* IGZO in P2/m, Li–H complex ($\mathrm{Li_{Zn}}$–$\mathrm{H_{i}}$), row-ordered Ga/Zn, charge state 0: r²SCAN Bader charge of O (one atom 1.4 Å from the defect's centre) -1.35 e, Bader charge of O (one atom 1.7 Å from the defect's centre) -1.30 e, Bader charge of O (mean over 2 atoms 2.4 Å from the defect's centre) -1.33 e, Bader charge of O (one atom 2.6 Å from the defect's centre) -1.31 e, Bader charge of Ga (one atom 2.9 Å from the defect's centre) 1.94 e, Bader charge of Zn (one atom 2.9 Å from the defect's centre) 1.34 e
* amorphous SiO2 with 4.1 OH per nm², reaction [C2H3O2]* + Hf(OiPr)4 → OiPr* + [C2H3O2]Hf(OiPr)3 (Hf(OiPr)4 = tetraisopropoxohafnium) at a full inhibitor layer of acetic acid (bound by AcOH + OH* → C2H3O2* + H2O; 3.4 per nm²), 1.45 nm² cell: ωB97M-V//r2SCAN+rVV10 (remark: not checked against measurements; one patch of a glass that a learned potential made; the slab has a lower form) reaction energy (from the separated reactants to the adsorbed products) -1.71 eV, reaction energy (from the separated reactants to the separated products) -0.27 eV